DFT results

PW91 predicts that a magnesium-on-iron substitution (Mg_Fe) in HFeSe2 (space group #58) (25% Mg-doped, at a (001) biaxial strain of +0.8% (ordered structure's axes)) has a total spin moment ms of the cell of 3.466 μ_B and a max. atomic spin moment ms of 1.101 μ_B. PBEsol gives a neutral lithium monovacancy (V_Li) in LiC (space group #71) ((001)-oriented, in-plane biaxial strain of -1.2%, supercell size 32 atoms) a total spin moment ms of the cell of 0.997 μ_B and a max. atomic spin moment ms of 0.091 μ_B. PBE predicts that Al substituting for Hg in a sheet of HgSO4 (1 in 4) has a total spin moment ms of the cell of 1 μ_B. r²SCAN predicts that neutral interstitial hydrogen (H_i) in cubic lithium sulphide (48-atom simulation cell) has a total spin moment ms of the cell of 1 μ_B. PBE gives a neutral H interstitial in NiO (space group R-3m) (28-atom cell) (remark: doubtful: the moment doesn't fit the electron count, so bands are partly filled on this k-mesh) a total spin moment ms of the cell of 0.812 μ_B and a max. atomic spin moment ms of 1.320 μ_B. PBE predicts that the neutral molybdenum self-interstitial (Mo_i) in α-molybdenum(III) chloride (32-atom simulation cell) has a total spin moment ms of the cell of 0.000 μ_B and a max. atomic spin moment ms of 1.605 μ_B. PBE+D3 predicts that a neutral arsenic monovacancy (V_As) in K4BePAs (space group #160) (28-atom simulation cell) (remark: doubtful: a missing or small moment may come from starting with too little spin, or none) has a total spin moment ms of the cell of 0.000 μ_B and a max. atomic spin moment ms of 0.000 μ_B. rVV10 gives an aluminum-on-tin substitution (Al_Sn) (9-fold site) in SnPS3 (space group #7) (Al doping level: 25%) a total spin moment ms of the cell of 1 μ_B and a max. atomic spin moment ms of 0.250 μ_B. r²SCAN predicts that a neutral silicon monovacancy (V_Si) in ordered Ge0.5Si0.5O2 (space group #5) (36-atom simulation cell) has a total spin moment ms of the cell of 2 μ_B and a max. atomic spin moment ms of 0.669 μ_B. r²SCAN gives neutral interstitial hydrogen (H_i) in K6Si2O7 (space group #14) (30-atom simulation cell) a total spin moment ms of the cell of 1 μ_B and a max. atomic spin moment ms of 0.075 μ_B. PBEsol gives the neutral arsenic self-interstitial (As_i) in ordered AlP0.5As0.5 (space group #160) (28-atom simulation cell) (remark: doubtful) a total spin moment ms of the cell of 0.371 μ_B and a max. atomic spin moment ms of 0.065 μ_B. r²SCAN predicts that a neutral aluminum monovacancy (V_Al) in Y2ScAlO6 (space group #148) (40-atom simulation cell) has a total spin moment ms of the cell of 2.999 μ_B and a max. atomic spin moment ms of 0.315 μ_B.